Simulation summary

Compound & Space group & System & Functional & Remark & Result & observed \\
\hline
chalcopyrite BeSiAs$_2$ & - & start: r²SCAN & G0W0@r2SCAN & - & min. E$_g$^dir (G0W0, r2SCAN start) 1.96 eV; E$_g$,dir − E$_g$ (G0W0 on r2SCAN) 0.04 eV & - \\
Cu29O16 & R-3m & - & r2SCAN & - & cell volume per atom 13 Å³/atom & - \\
CsRu3O6 & P21/m & - & r2SCAN+U & - & formation energy from the elements -1.1 eV/atom & - \\
Sr$_3$GdB$_3$N$_6$ & R$\bar{3}$m & - & HSE06 & - & computed E$_g$^dir 3.61 eV; bandgap calculated with spin–orbit coupling (SOC) 3.29 eV & - \\
Mg29Ga2Te32 & P-42m & interstitial Ag & r2SCAN+rVV10 & may include the filling of a band & Ag binding energy (one added atom) -0.02 eV & - \\
YSnF$_7$ & P2$_1$ & - & r2SCAN+rVV10 & - & splitting between the lowest and next conduction bands at the conduction band minimum 1.02 eV; closest approach in energy of the top valence band to the next lower band around the VBM 0.05 eV; smallest principal effective mass of holes 3.70 m0; splitting between the spin-up and spin-down valence band maxima 0.00 eV; vertical energy spacing from the valence band edge to the next band below 0.14 eV & - \\
Cs$_4$Li$_2$MgHfAs$_4$ & I$\bar{4}$2m & - & G0W0@r2SCAN & - & computed G0W0 band gap 2.08 eV & - \\
In2Sn4Te & P-3m1 & - & r2SCAN & - & bulk modulus B 29 GPa & - \\
Zn$_2$Ge$_3$O$_8$ & Pmn2$_1$ & - & r2SCAN & - & bulk modulus B 197 GPa & - \\
silver tantalate & R$\bar{3}$c & - & HSE06 & - & computed E$_g$^dir 3.55 eV; bandgap calculated with spin–orbit coupling (SOC) 3.40 eV & - \\
Cs2TeSe3 & P213 & - & r2SCAN+rVV10 & - & formation energy from the elements -0.9 eV/atom & - \\
MgGaAlO$_4$ & Imma & - & r2SCAN & - & volumetric mass density 4.55 g/cm^3; decomposition energy ΔE$_d$ (compound minus competing phases) 18 meV/atom; cohesive energy 5.61 eV/atom & - \\
ordered Hf$_{0.75}$Zr$_{0.25}$O$_2$ & I$\bar{4}$2m & - & HSE06 & - & computed E$_g$^dir 6.19 eV & - \\
W$_2$FeGe$_6$ & Immm & - & r2SCAN & - & bulk modulus B 154 GPa & - \\
Al2Nb3SeI13 & P1 & interstitial H & r2SCAN+rVV10, against HSE06's band edges & - & donor ionization energy 0.77 eV; E$_A$ − E$_V$ 0.71 eV; deepest defect level measured from the nearest band edge 0.59 eV; formation energy of interstitial H⁺ with the Fermi level at the valence band maximum 0.53 eV & - \\
Ti$_2$NbN$_3$ & P4/nmm & - & r2SCAN & - & volumetric mass density 6.42 g/cm^3; decomposition energy ΔE$_d$ (compound minus competing phases) 80 meV/atom; cohesive energy 6.68 eV/atom; density of states at the Fermi level 0.46 per eV per atom & - \\
Ta$_2$W$_3$Zn & P4/nmm & - & r2SCAN & - & formation energy from the elements 0.0 eV/atom & - \\
Cs3HI2 & Amm2 & - & r2SCAN+rVV10 & - & volumetric mass density 4.25 g/cm^3; decomposition energy ΔE$_d$ (compound minus competing phases) 45 meV/atom; cohesive energy 2.51 eV/atom & - \\
RhZr2Te6 & R-3m & - & r2SCAN & - & bulk modulus B 23 GPa & - \\
CoPtGe$_2$ & P2$_1$/m & - & r2SCAN & - & formation energy from the elements -0.3 eV/atom & - \\
La$_2$YTaO$_5$Se$_2$ & Cmcm & calcium substituting for lanthanum & the study of a defect (r2SCAN, along one configuration coordinate) & - & RT width of the acceptor PL band 0.48 eV; Huang-Rhys factor of the defect 24.1 & - \\
AgBeGaTe$_3$ & Cm & - & r2SCAN+rVV10 & - & volumetric mass density 5.76 g/cm^3; decomposition energy ΔE$_d$ (compound minus competing phases) 45 meV/atom; cohesive energy 3.24 eV/atom & - \\
Ga$_3$AsS$_3$ & Pmn2$_1$ & - & r2SCAN+rVV10 & - & formation energy from the elements -0.7 eV/atom & - \\
lithium metavanadate & R$\bar{3}$ & - & r2SCAN+U & - & volumetric mass density 3.64 g/cm^3; decomposition energy ΔE$_d$ (compound minus competing phases) -1 meV/atom & LiVO3 (monoclinic, C2/c): density = 3.0005 g/cm³ \\